When TiNbCN [I-4m2] is calculated with DFT-PBE (remark: doubtful: it includes the strain energy of another functional's geometry), the enthalpy of mixing ΔH_mix from the P4/mmm end members TiNbN2 and TiNbC2 is -34.44 meV atom⁻¹.